Simulation summary

compound; system; method; remark; result
a-HfO₂ with an OH site density of 6.7 sites/nm²; "reaction C6H6O3P* + H* → C6H6 + HO3P* at a full inhibitor layer of phenylphosphonic acid (bound by PhPO3H2 + OH* → PC6H5O3* + H* + H2O; 3.3 per nm²), 1.19 nm² of surface per supercell"; optB88-vdW//r²SCAN+rVV10; "r2SCAN+rVV10 missed its lab check on layers' densities and losses; one patch of a glass that a learned potential made; other bonds change too"; "reaction energy to the adsorbed products 1.82 eV; reaction energy to the separated products 2.52 eV; desorption energy E_des of the gas-phase product 0.70 eV"
clean Ru(0001) surface; "reaction CoCp2 → C10H9Co* + H* (by C-H scission; CoCp2 = bis(cyclopentadienyl)cobalt) at a full inhibitor layer of (dimethylamino)trimethylsilane (bound by SiMe3(NMe2) → SiC5H14N* + ½ H2; 1.9 per nm²), 1.57 nm² of surface per supercell"; r²SCAN+rVV10; "not checked against measurements; the inhibitors move aside, over an unknown barrier"; reaction energy from the separated reactants to the adsorbed products -0.92 eV
clean TiN(100) surface; "reaction [CH3S]* + MoO2Cl2 → Cl* + [CH3S]MoO2Cl at a full inhibitor layer of methanethiol (bound by MeSH → CH3S* + ½ H2; 6.2 per nm²), 1.78 nm² of surface per supercell"; rev-vdW-DF2//r²SCAN+rVV10; "not checked against measurements; other bonds change too"; "reaction energy from the separated reactants to the adsorbed products -0.33 eV; overall energy change of reaction from isolated reactants to isolated products 0.23 eV"
CpCo(CO)2-exposed amorphous SiO₂ (4.1 OH·nm⁻²) carrying O-Co(CO)₂* from reaction with O-H*, with CpH released; reaction Co(CO)2* + H2 → Co(CO)(H2)* + CO, 1.45 nm² of surface per supercell; r²SCAN+rVV10; "not checked against measurements; one patch of a glass that a learned potential made; the precursor's own reaction is doubtful; the slab has a lower form"; "reaction energy from the separated reactants to the adsorbed products 1.13 eV; overall energy change of reaction from isolated reactants to isolated products 1.39 eV; desorption energy E_des of the gas-phase product 0.26 eV"
amorphous MoO3 with 4.1 OH per nm² (a model of molybdenum's native oxide); "reaction [C4H9O3P]H* + Hf(NMe2)4 → [C4H9O3P]Hf(NMe2)3* + HNMe2 (Hf(NMe2)4 = tetrakis(dimethylamido)hafnium) at a full inhibitor layer of butylphosphonic acid (bound by BuPO3H2 + OH* → PC4H10O3* + H2O; 3.4 per nm²), 1.46 nm² cell"; HSE06-D3(BJ)//r²SCAN+rVV10; "not checked against measurements; a chelated product may be lower; its electronic state is in doubt; may be too low, as electrons probably enter the slab's coarsely sampled conduction band; one patch of a glass that a learned potential made"; "reaction energy from the separated reactants to the adsorbed products -2.52 eV; overall energy change of reaction from isolated reactants to isolated products -1.89 eV"
a-Al₂O₃ with an OH site density of 7.2 sites/nm²; reaction O-H* + SiMe3(NMe2) → O-SiMe3* + HNMe2 (SiMe3(NMe2) = (dimethylamino)trimethylsilane), 1.11 nm² of surface per supercell; rev-vdW-DF2//r²SCAN+rVV10; "not checked against measurements; one patch of a glass that a learned potential made; the slab has a lower form"; "reaction energy from the separated reactants to the adsorbed products -1.77 eV; desorption energy E_des of the gas-phase product 0.82 eV"
bare Co(0001); "reaction Ru(EtCp)2 → C14H17Ru* + H* (by C-H scission; Ru(EtCp)2 = bis(ethylcyclopentadienyl)ruthenium) at a full inhibitor layer of trimethoxy(propyl)silane (bound by Si(nPr)(OMe)3 → SiC6H15O3* + ½ H2; 1.4 per nm²), 1.47 nm² cell"; r²SCAN+rVV10; "not checked against measurements; the inhibitors move aside, over an unknown barrier"; reaction energy from the separated reactants to the adsorbed products -0.87 eV
bare Cu(111); "reaction TiBr4 → TiBr3* + Br* at a full inhibitor layer of aniline (bound by aniline → C6H6N* + ½ H2; 5.4 per nm²), less one molecule per cell,, 1.48 nm² cell"; optB88-vdW//r²SCAN+rVV10; "not checked against measurements; includes a rearrangement of the surface; the inhibitors move aside, over an unknown barrier"; reaction energy from the separated reactants to the adsorbed products -0.20 eV
OH-covered wurtzite CoO(0001) (5.7 bridging OH/nm²) as a model for the native oxide on Co; reaction Mo(PhEt)2 → Mo(PhEt)* + PhEt (Mo(PhEt)2 = bis(ethylbenzene)molybdenum), 1.40 nm² of surface per supercell; optB88-vdW//r²SCAN+rVV10; "not checked against measurements; this method nearly closes the oxide's gap"; "reaction energy from the separated reactants to the adsorbed products -2.02 eV; overall energy change of reaction from isolated reactants to isolated products -1.13 eV; desorption energy E_des of the gas-phase product 0.90 eV"
clean Mo(110) surface; reaction CoCp(CO)2 → Co(C5H5)(CO)* + CO* (CoCp(CO)2 = dicarbonyl(cyclopentadienyl)cobalt), 1.12 nm² of surface per supercell; rev-vdW-DF2//r²SCAN+rVV10; not checked against measurements; energy of the adsorbed products relative to the separated reactants, with surface annealing -4.47 eV